We ran LC-ωPBE-D3(BJ)/SMD//B3LYP-D4 on the cleavage of the Ga–O bond by aqueous OH⁻ in the Ga(OH)F(H2O)-OGa(OH)2(H2O) cluster model of Ga2O3 (hydrolysis in 1 M etchant with 3 extra explicit solvent waters) (remark: this method missed its lab check; the metal has fewer neighbors than in many solids, so may react far more easily than its film; the metal may hold too few waters; ωB97M-V's barriers on metals are below measured ones; forms with a further bridge, which can be much lower, were left out) and found that its largest free energy barrier at 25 °C measured from the reactants or any preceding minimum is 25.5 kJ/mol and its common logarithm of the transition-state theory (TST) rate per bond per second in 1 molar etchant at 25 °C is 8.3.
When the aqueous cleavage of the Si-O bond of Si(OSi(OH)3)F2-OSi(OH)3 (a cluster model of SiO2) by OH⁻ (associative pathway, 3 additional explicit waters, etchant concentration 1 mol/L) is calculated with r2SCAN-D4/SMD//B3LYP-D4 (remark: this method missed its lab check), the largest free energy barrier at 25 °C measured from the reactants or any preceding minimum is 47.0 kJ/mol and the common logarithm of the transition-state theory (TST) rate per bond per second in 1 molar etchant at 25 °C is 4.6.
When the oxidative attack of HO2⁻ on the Si–Si bond of the Si(SiH3)3–SiH3 cluster model of Si in water (with 3 extra water molecules treated explicitly, 1 mol L⁻¹ etchant, oxidation via a multistep mechanism) is calculated with LC-ωPBE-D3(BJ)/SMD//B3LYP-D4 (remark: this method missed its lab check), the largest free energy barrier at 25 °C measured from the reactants or any preceding minimum is 70.7 kJ/mol and the common logarithm of the transition-state theory (TST) rate per bond per second in 1 molar etchant at 25 °C is 0.4.
When the cleavage of the Si–Ge bond by aqueous OH⁻ in the Si(GeH3)3-GeH3 cluster model of SiGe (associative pathway, 3 additional explicit waters, etchant concentration 1 mol/L) is calculated with PBE0-D3(BJ)/SMD//B3LYP-D4 (remark: this method missed its lab check; ωB97M-V's barriers for Ge and SiGe are far above those from measured etch rates), the largest free energy barrier at 25 °C measured from the reactants or any preceding minimum is 68.4 kJ/mol and the common logarithm of the transition-state theory (TST) rate per bond per second in 1 molar etchant at 25 °C is 0.8.
When the aqueous Si(OH)F-Si + H2O reaction (Si–Si cleavage, (100)-like edge of the H-capped Si10 cage) (pure water, 3 explicit water molecules added, associative alternative to the lowest pathway identified) is calculated with PBE0-D3(BJ)/SMD//B3LYP-D4 (remark: this method missed its lab check), the largest free energy barrier at 25 °C measured from the reactants or any preceding minimum is 72.8 kJ/mol.
We ran ωB97M-V/C-PCM//B3LYP-D4 on Si-Si bond oxidation by peracetic acid in water (Si cluster model Si(SiH3)2F-SiH3) (with 3 extra water molecules treated explicitly, 1 mol L⁻¹ etchant, oxidation via a multistep mechanism) (remark: this method missed its lab check) and found that its largest free energy barrier at 25 °C measured from the reactants or any preceding minimum is 94.8 kJ/mol and its common logarithm of the transition-state theory (TST) rate per bond per second in 1 molar etchant at 25 °C is -3.8.
We ran ωB97M-V/C-PCM//B3LYP-D4 on the aqueous oxidation of the Si-Si bond of SiH(SiH3)2-SiH3 (a cluster model of silicon) by Cl2 (3 further explicit waters, etchant at 1 mol/L, one-step oxidation) (remark: this method missed its lab check) and found that its largest free energy barrier at 25 °C measured from the reactants or any preceding minimum is 104.4 kJ/mol and its common logarithm of the transition-state theory (TST) rate per bond per second in 1 molar etchant at 25 °C is -5.5.
We ran LC-ωPBE-D3(BJ)/SMD//B3LYP-D4 on Si–C bond cleavage in the SiC or SiCO cluster model Si(OH)3-CH2SiH3 by HF in aqueous solution (extra explicit waters: 3, etchant: 1 M, mechanism: direct (no adduct), path: alternative to the lowest found) (remark: this method missed its lab check) and found that its largest free energy barrier at 25 °C measured from the reactants or any preceding minimum is 172.2 kJ/mol.
We ran ωB97M-V/SMD//B3LYP-D4 on the aqueous GeH2(SiH3)-SiH3 + NH3 reaction (Ge–Si cleavage, SiGe cluster model) (1 M etchant, +3 explicit H2O, direct reaction, no adduct formed) (remark: this method missed its lab check; ωB97M-V's barriers for Ge and SiGe are far above those from measured etch rates) and found that its largest free energy barrier at 25 °C measured from the reactants or any preceding minimum is 176.1 kJ/mol, its common logarithm of the transition-state theory (TST) rate per bond per second in 1 molar etchant at 25 °C is -18.1 and its log_10 of the per-bond second-order Eyring rate constant (M⁻¹ s⁻¹) at 25 °C in the dilute limit is -18.1.
When the breaking of the Ti-O bond in a cluster model of TiO2, Ti(OH)2F-OTi(OH)3, by HF with H3O⁺ participation in the aqueous phase (with 3 extra waters treated explicitly, 1 mol L⁻¹ preassembled etchant, metal first coordinates the incoming group) is calculated with ωB97M-V/C-PCM//B3LYP-D4 (remark: this method missed its lab check; the metal has fewer neighbors than in many solids, so may react far more easily than its film; the metal may hold too few waters; ωB97M-V's barriers on metals are below measured ones; forms with a further bridge, which can be much lower, were left out), the largest free energy barrier at 25 °C measured from the reactants or any preceding minimum is 68.8 kJ/mol and the log10 of the Eyring rate constant per bond (s⁻¹) at 25 °C and 1 M preassociated etchant is 0.7.
We ran ωB97M-V/C-PCM//B3LYP-D4 on the aqueous cleavage of the Si-N bond of Si(OH)2-NH in the ring Si(OH)2NH(SiH2NH)3 (a cluster model of silicon nitride) by F⁻ (3 extra explicit H2O, [etchant] = 1 M, associative alternative to the lowest pathway found) (remark: this method missed its lab check; ωB97M-V's Si-N barriers are far below those from measured etch rates) and found that its largest free energy barrier at 25 °C measured from the reactants or any preceding minimum is 75.4 kJ/mol.
We ran LC-ωPBE-D3(BJ)/SMD//B3LYP-D4 on the aqueous Ti(OH)2F-OTi(OH)3 + H3PO4 reaction (Ti–O cleavage, TiO2 cluster model) (pathway other than the lowest located, new ligand first coordinates at the metal center, 3 additional waters treated explicitly, 1 molar etchant) (remark: this method missed its lab check; rough, as a constrained structure stands in for a saddle; the metal has fewer neighbors than in many solids, so may react far more easily than its film; the metal may hold too few waters; ωB97M-V's barriers on metals are below measured ones; forms with a further bridge, which can be much lower, were left out) and found that its largest free energy barrier at 25 °C measured from the reactants or any preceding minimum is 50.4 kJ/mol.